amorphous mixed oxide of indium, gallium and zinc in the atomic proportions 3:1:2, O atom (bonded to 2 In, 1 Ga and 1 Zn; 3.94 Å from the defect) at an O vacancy (charge 0; the missing O was bonded to 3 In; nearest metals In at 1.9 Å, In at 1.9 Å, In at 2.3 Å, Zn at 3.5 Å and Zn at 3.5 Å)
functional: r²SCAN
remark: not checked against measurements; a learned potential made the glass; with the core hole its sign may differ
initial-state contribution to the O 1s binding energy shift from the average over O atoms in the defect-free film: 0.12 eV
change in the atom's initial-state O 1s binding energy on introducing the defect: -0.07 eV

Ni(CH2CHCH2)Cp adsorbed on Ni-terminated δ-Ni2Si(100) (axes b < a < c) precovered with 2.9 N(CH3)2 per nm², 1.05 nm² cell
functional: rev-vdW-DF2
shortest Ni-Si distance (adsorbate Ni, surface Si): 2.29 angstrom
d_min(Ni_ads-Ni_surf): 2.58 angstrom
shortest C-Ni distance (adsorbate C, surface Ni): 2.06 angstrom
longest intra-adsorbate C-C bond length: 1.48 angstrom
d_max(Ni-C) within the adsorbate: 2.03 angstrom

*Ti(CH3)Cl2 → *Ti(CH3)Cl + *Cl on the N/Ti-terminated TiN(100) facet
functional: harmonic transition-state theory on RPBE//rev-vdW-DF2
log10 k_fwd (s⁻¹) at 200 °C: 1.6
log10 k_fwd (s⁻¹) at 300 °C: 3.5
log10 k_fwd (s⁻¹) at 400 °C: 4.8
log10 of the reverse rate constant in s⁻¹ at 300 °C, per site at unit coverages: 8.3

beta-Ga2O3, Sn–Li defect pair (Sn(Ga)–Li(Ga)), charge +1, spin 1, on the Ga site with 4 O at a mean 1.84 Å and the Ga site with 6 O at a mean 2.00 Å, about Cs symmetry, nucleus: Ga with 4 O at 1.82 to 1.86 Å, 3.3 Å from the atom with the most spin
functional: DD-PBE0 on HSE06 geometries
nuclear quadrupole coupling constant (NQCC) of gallium-69: -18.7 MHz
atomic spin population (Voronoi partitioning): -0.003 electrons